First-principles data

## P4mm BaTiO$_{3}$(001) slab between two RuO$_{2}$-terminated SrRuO$_{3}$(001) electrodes held at the same potential, 17 cation planes thick, ending in BaO, at -3% biaxial strain, cubic perovskite SrRuO3 strained to fit the film, abrupt single-domain model, at the interface that the polarization points toward
r2SCAN+rVV10 results
remark: not checked against measurements
Ba(film)–Ru(electrode) contacts per unit interface area: 27.0 per nm²
smallest interatomic separation between film-side Ba and electrode-side Ru: 3.37 Å
average Ba–Ru contact length (Ba in the film, Ru in the electrode): 3.37 Å
Ba(film)–Sr(electrode) contacts per unit interface area: 6.8 per nm²
smallest interatomic separation between film-side Ba and electrode-side Sr: 4.03 Å
average Ba–Sr contact length (Ba in the film, Sr in the electrode): 4.03 Å